First-principles data

ωB97M-V/SMD//B3LYP-D4 predicts that the second transition state in the aqueous cleavage of the Y-O bond of Y(OH)F(H2O)-OY(OH)2(H2O) (a cluster model of Y2O3) by F⁻ (3 further explicit waters, etchant at 1 mol/L, a path on which the metal first binds the new group; at this point: Y-O breaks) has a Wiberg bond order between the central Y and the leaving O of 0.07, a charge of the central Y in Knizia's intrinsic atomic orbital scheme of 1.54 e and an intrinsic atomic orbital (IAO) charge of the departing oxygen of -0.89 e.
ωB97M-V/SMD//B3LYP-D4 predicts that the fourth transition state in the aqueous cleavage of the Y-O bond of YCl2(H2O)-OY(OH)2(H2O) (a cluster model of Y2O3) by H2O2 (keeping its O-O bond) (3 further explicit waters, etchant at 1 mol/L, a path on which the metal first binds the new group; at this point: Y-O breaks) has a Wiberg bond order between the central Y and the leaving O of 0.06, a charge of the central Y in Knizia's intrinsic atomic orbital scheme of 1.23 e and an intrinsic atomic orbital (IAO) charge of the departing oxygen of -0.69 e.
ωB97M-V/SMD//B3LYP-D4 predicts that the third intermediate in the aqueous cleavage of the Y-O bond of Y(OH)2(H2O)-OSi(OH)3 (a cluster model of a silicate of Y) by H2O2 (keeping its O-O bond) (3 further explicit waters, etchant at 1 mol/L, a path on which the metal first binds the new group; at this point: with the bond whole and a new group other than water on the metal) has a Wiberg bond order between the central Y and the leaving O of 0.25, a charge of the central Y in Knizia's intrinsic atomic orbital scheme of 1.36 e and an intrinsic atomic orbital (IAO) charge of the departing oxygen of -0.85 e.
ωB97M-V/SMD//B3LYP-D4 predicts that the transition state in the aqueous cleavage of the Y-O bond of YCl2(H2O)-OY(OH)2(H2O) (a cluster model of Y2O3) by OH⁻ (3 further explicit waters, etchant at 1 mol/L, hydrolysis; at this point: Y-O breaks) has a Wiberg bond order between the central Y and the leaving O of 0.05, a charge of the central Y in Knizia's intrinsic atomic orbital scheme of 1.29 e and an intrinsic atomic orbital (IAO) charge of the departing oxygen of -0.90 e.